Computed values

crystal, system, functional, remark, result
(010)-oriented monoclinic HfO2 between two (001)-oriented TiN electrodes with O added at an areal density of 3.7 nm⁻², Hf atom (bonded to 5 O at 1.90 to 2.31 Å; 2.3 Å from the defect's centre; 3.0 Å into the monoclinic HfO2(010) from the electrode's outer plane) at an O vacancy (2.0 Å into the monoclinic HfO2(010) from the electrode's outer plane) in a stack, r2SCAN ΔSCF, "atoms' shifts narrowly missed their lab check; one small model of the interface; a lower structure may be missing; a final state screened by an electron from the metal, up to 1 eV under the poorly screened one; the oxide's binding energies are probably too high", "difference of the Hf 4f binding energy from that of gaseous HfF4 (the solid's counted from the Fermi level, and the gas's from the vacuum level) -8.58 eV"
amorphous La2O3/amorphous HfO2 heterostructure, mean line of the regular Hf atoms inside the amorphous HfO2 in a stack, HSE06 ΔSCF, one small model of the interface, "difference of the Hf 4f binding energy from that of gaseous HfF4 (the solid's counted from the valence band maximum of amorphous La2O3, and the gas's from the vacuum level) -10.93 eV"
amorphous HfO2 and amorphous SiO2 between TiN(001) electrodes with 1.7 more O per nm², Hf atom (bonded to 5 O at 2.00 to 2.28 Å and 1 N at 2.12 Å; bonded to the added N; 2.9 Å into the amorphous HfO2 from the electrode's outer plane) at interstitial N (2.1 Å into the amorphous HfO2 from the electrode's outer plane) in a stack, LAK ΔSCF on r2SCAN geometries, atoms' shifts narrowly missed their lab check; one small model of the interface; includes a wider rearrangement of the stack; the oxide's binding energies are probably too high, "difference of the Hf 4f binding energy from that of gaseous HfF4 (the solid's counted from the Fermi level, and the gas's from the vacuum level) -8.43 eV"
HfO2/GaN(0001) interface, mean line of the regular Hf atoms inside the amorphous HfO2 in a stack, HSE06 ΔSCF, one small model of the interface, "difference of the Hf 4f binding energy from that of gaseous HfF4 (the solid's counted from the valence band maximum of GaN, and the gas's from the vacuum level) -10.71 eV"
TaC–monoclinic HfO2–TaC junction with all three layers (001)-oriented, Hf atom (bonded to 4 O at 1.93 to 2.28 Å and 1 C at 2.38 Å; 2.5 Å into the monoclinic HfO2(001) from the electrode's outer plane) in a stack, PBEsol ΔSCF on r2SCAN geometries, "atoms' shifts narrowly missed their lab check; one small model of the interface; a final state screened by an electron from the metal, up to 1 eV under the poorly screened one; the oxide's binding energies are probably too high", "difference of the Hf 4f binding energy from that of gaseous HfF4 (the solid's counted from the Fermi level, and the gas's from the vacuum level) -8.70 eV"
monoclinic HfO2(010) between Mo(110) electrodes, Hf atom (bonded to 5 O at 2.00 to 2.46 Å and 1 Mo at 3.46 Å; 2.5 Å into the monoclinic HfO2(010) from the electrode's outer plane) in a stack, LAK ΔSCF on r2SCAN geometries, "atoms' shifts narrowly missed their lab check; one small model of the interface; a final state screened by an electron from the metal, up to 1 eV under the poorly screened one; the oxide's binding energies are probably too high", "difference of the Hf 4f binding energy from that of gaseous HfF4 (the solid's counted from the Fermi level, and the gas's from the vacuum level) -9.32 eV"
amorphous HfO2 between W(110) electrodes, Hf atom (bonded to 4 O at 1.95 to 2.21 Å and 2 W at 2.87 to 3.38 Å; 2.7 Å into the amorphous HfO2 from the electrode's outer plane) in a stack, r2SCAN ΔSCF, "atoms' shifts narrowly missed their lab check; one small model of the interface; the stack has a lower, rebuilt form; a final state screened by an electron from the metal, up to 1 eV under the poorly screened one; the oxide's binding energies are probably too high", "difference of the Hf 4f binding energy from that of gaseous HfF4 (the solid's counted from the Fermi level, and the gas's from the vacuum level) -9.65 eV"
amorphous HfO2/amorphous In2O3 heterostructure, mean line of the regular Hf atoms inside the amorphous HfO2 in a stack, PBEsol ΔSCF on HSE06 geometries, one small model of the interface, "difference of the Hf 4f binding energy from that of gaseous HfF4 (the solid's counted from the valence band maximum of amorphous In2O3, and the gas's from the vacuum level) -10.35 eV"
orthorhombic Hf0.5Zr0.5O2 sandwiched between two TiN(111) electrodes, Hf atom (bonded to 6 O at 2.04 to 2.42 Å; 2.7 Å into the orthorhombic Hf0.5Zr0.5O2 from the electrode's outer plane that the polarization points away from) in a stack, PBEsol ΔSCF on r2SCAN geometries, "atoms' shifts narrowly missed their lab check; one small model of the interface; the stack's own moments are left out; a final state screened by an electron from the metal, up to 1 eV under the poorly screened one; the oxide's binding energies are probably too high", "difference of the Hf 4f binding energy from that of gaseous HfF4 (the solid's counted from the Fermi level, and the gas's from the vacuum level) -8.61 eV"
metal-insulator-metal structure with Pt(111) electrodes and an amorphous HfO2 dielectric, Hf atom (bonded to 6 O at 2.04 to 2.16 Å; 2.9 Å into the amorphous HfO2 from the electrode's outer plane) in a stack, r2SCAN ΔSCF, "atoms' shifts narrowly missed their lab check; one small model of the interface; the stack has a lower, rebuilt form; the oxide's binding energies are probably too high", "difference of the Hf 4f binding energy from that of gaseous HfF4 (the solid's counted from the Fermi level, and the gas's from the vacuum level) -9.90 eV"
HfO2 on In-terminated InP(001), mean line of the regular Hf atoms inside the amorphous HfO2 in a stack, HSE06 ΔSCF, one small model of the interface, "difference of the Hf 4f binding energy from that of gaseous HfF4 (the solid's counted from the valence band maximum of InP, and the gas's from the vacuum level) -9.93 eV"
Ti3AlC–monoclinic HfO2–Ti3AlC junction with all three layers (001)-oriented, Hf atom (bonded to 5 O at 1.97 to 2.29 Å and 1 N at 2.75 Å; bonded to the added N; 2.7 Å into the monoclinic HfO2(001) from the electrode's outer plane) at interstitial N (0.4 Å outside the electrode's outer plane) in a stack, r2SCAN ΔSCF, "atoms' shifts narrowly missed their lab check; one small model of the interface; the stack's own moments are left out; a final state screened by an electron from the metal, up to 1 eV under the poorly screened one; the oxide's binding energies are probably too high", "difference of the Hf 4f binding energy from that of gaseous HfF4 (the solid's counted from the Fermi level, and the gas's from the vacuum level) -8.86 eV"
slab of orthorhombic Hf0.5Zr0.5O2 between the (001) faces of two tungsten electrodes, Hf atom (bonded to 6 O at 2.07 to 2.21 Å and 1 W at 3.67 Å; 2.5 Å into the orthorhombic Hf0.5Zr0.5O2 from the electrode's outer plane that the polarization points towards) in a stack, LAK ΔSCF on r2SCAN geometries, "atoms' shifts narrowly missed their lab check; one small model of the interface; a final state screened by an electron from the metal, up to 1 eV under the poorly screened one; the oxide's binding energies are probably too high", "difference of the Hf 4f binding energy from that of gaseous HfF4 (the solid's counted from the Fermi level, and the gas's from the vacuum level) -8.58 eV"
"Hf0.5Zr0.5O2 (orthorhombic, (100) orientation) on SiO2 (amorphous)", mean line of the regular Hf atoms inside the orthorhombic Hf0.5Zr0.5O2 in a stack, r2SCAN ΔSCF on HSE06 geometries, one small model of the interface; the alloy is an ordered stand-in, "difference of the Hf 4f binding energy from that of gaseous HfF4 (the solid's counted from the valence band maximum of orthorhombic Hf0.5Zr0.5O2, and the gas's from the vacuum level) -10.88 eV"
HfO2/SiO2 bilayer on (110) silicon, mean line of the regular Hf atoms inside the amorphous HfO2 in a stack, HSE06 ΔSCF, one small model of the interface, "difference of the Hf 4f binding energy from that of gaseous HfF4 (the solid's counted from the valence band maximum of Si, and the gas's from the vacuum level) -8.82 eV"
amorphous HfO2 between Ru(0001) electrodes, Hf atom (bonded to 6 O at 2.01 to 2.36 Å and 1 Ru at 2.86 Å; 2.7 Å into the amorphous HfO2 from the electrode's outer plane) in a stack, PBEsol ΔSCF on r2SCAN geometries, "atoms' shifts narrowly missed their lab check; one small model of the interface; the stack has a lower, rebuilt form; the oxide's binding energies are probably too high", "difference of the Hf 4f binding energy from that of gaseous HfF4 (the solid's counted from the Fermi level, and the gas's from the vacuum level) -9.13 eV"
amorphous HfO2/amorphous SiO2 heterostructure, mean line of the regular Hf atoms inside the amorphous HfO2 in a stack, r2SCAN ΔSCF on HSE06 geometries, one small model of the interface, "difference of the Hf 4f binding energy from that of gaseous HfF4 (the solid's counted from the valence band maximum of amorphous HfO2, and the gas's from the vacuum level) -10.71 eV"
amorphous HfO2 on amorphous In3GaZn2O8, mean line of the regular Hf atoms inside the amorphous HfO2 in a stack, PBEsol ΔSCF on HSE06 geometries, one small model of the interface, "difference of the Hf 4f binding energy from that of gaseous HfF4 (the solid's counted from the valence band maximum of amorphous In3GaZn2O8, and the gas's from the vacuum level) -10.17 eV"
TaN(001)/amorphous HfO2/TaN(001), Hf atom (bonded to 5 O at 2.02 to 2.81 Å and 1 N at 2.15 Å; 2.3 Å into the amorphous HfO2 from the electrode's outer plane) in a stack, r2SCAN ΔSCF, "atoms' shifts narrowly missed their lab check; one small model of the interface; a final state screened by an electron from the metal, up to 1 eV under the poorly screened one; the oxide's binding energies are probably too high", "difference of the Hf 4f binding energy from that of gaseous HfF4 (the solid's counted from the Fermi level, and the gas's from the vacuum level) -9.06 eV"